{"compound": "α-Li2IrO3", "space_group": "C2/m", "system": "Bi substituting for Ir, 1 in 6", "method": "GGA-PBEsol", "density of states within about 0.4 eV of the Fermi level [states/eV per atom]": 0.280}
{"compound": "SnCuCa", "space_group": "P31m", "system": "neutral V(Sn) defect, 27-atom cell", "method": "r²SCAN", "density of states within about 0.4 eV of the Fermi level [states/eV per atom]": 0.492}
{"compound": "Ti₂WSiC₄", "space_group": "P3m1", "system": "Ta(W) defect, 1 in 4", "method": "GGA-PBEsol", "density of states within about 0.4 eV of the Fermi level [states/eV per atom]": 0.271}
{"compound": "ScSb", "space_group": "P6₃/mmc", "system": "neutral Arᵢ defect, 32-atom cell", "method": "HSE03", "density of states within about 0.4 eV of the Fermi level [states/eV per atom]": 0.149}
{"compound": "Ga₁₇ZnRu₆Sc₆", "space_group": "Fm3̄m", "method": "OFR2", "density of states within about 0.4 eV of the Fermi level [states/eV per atom]": 0.371}
{"compound": "TiNbTe", "space_group": "P4/nmm", "method": "HSE06+D3(BJ)", "density of states within about 0.4 eV of the Fermi level [states/eV per atom]": 0.504}
{"compound": "Al₇Ti₃", "space_group": "P1̄", "method": "GGA-PBEsol", "density of states within about 0.4 eV of the Fermi level [states/eV per atom]": 0.473}
{"compound": "In₃Ni₂", "space_group": "P3̄m1", "system": "Y(In) defect (6-fold site), 16.7% Y", "method": "rev-vdW-DF2", "density of states within about 0.4 eV of the Fermi level [states/eV per atom]": 0.413}
{"compound": "Mn₃Ta₂Ge", "space_group": "R3̄m", "system": "Ti(Ta) defect, 1 in 8", "method": "r²SCAN", "remark": "doubtful", "density of states within about 0.4 eV of the Fermi level [states/eV per atom]": 0.703, "spin polarisation near the Fermi level [%]": 0.45, "net spin moment of the cell [μB]": 19.57, "largest spin moment on one atom [μB]": 2.215}
{"compound": "GaRu₂Ni₂Y₄", "space_group": "Cm", "method": "r²SCAN", "density of states within about 0.4 eV of the Fermi level [states/eV per atom]": 0.692, "energy of mixing from Y4Ni4Ga and Y4Ru4Ga in the C2/m structure [meV/atom]": -20.11}
{"compound": "SnZn₄Au₃Ca₂", "space_group": "P4̄m2", "system": "neutral Bᵢ defect, 30-atom cell", "method": "r²SCAN", "density of states within about 0.4 eV of the Fermi level [states/eV per atom]": 0.373}
{"compound": "ordered CoAl₁.₅Ga₀.₅", "space_group": "Pn3̄m", "method": "GGA-PBEsol", "density of states within about 0.4 eV of the Fermi level [states/eV per atom]": 0.602, "energy of mixing from CoAl2 and CoGa2 in the Fm-3m structure [meV/atom]": -5.960}
{"compound": "La2Ni3P4", "space_group": "P-4m2", "system": "neutral La vacancy, 36-atom cell", "method": "HSE", "density of states within about 0.4 eV of the Fermi level [states/eV per atom]": 0.338}
{"compound": "Nb₃CAs", "space_group": "Cmcm", "method": "mBEEF", "density of states within about 0.4 eV of the Fermi level [states/eV per atom]": 0.536}
{"compound": "Al₃CuPt₄Sr₂", "space_group": "P4̄m2", "method": "r²SCAN", "density of states within about 0.4 eV of the Fermi level [states/eV per atom]": 0.425}
{"compound": "GaPd₂Ba", "space_group": "Pmmn", "system": "neutral Baᵢ defect, 32-atom cell", "method": "r2SCAN+SOC", "density of states within about 0.4 eV of the Fermi level [states/eV per atom]": 0.367}